According to r2SCAN+rVV10, a top Zn atom (originally bonded to 5 F) carrying 1 CF3COO (the surface has 1 F fewer) on (110)-oriented ZnF2 surface (lateral cell area of 1.65 nm²) has a Zn Bader charge of 1.51 e, a Q_Bader(ligands, total) of -0.72 e, a displacement of the Zn atom away from the surface of 0.15 Å, a shortest Zn–surface bond length of 2.04 Å and a number of remaining Zn–surface bonds of 5.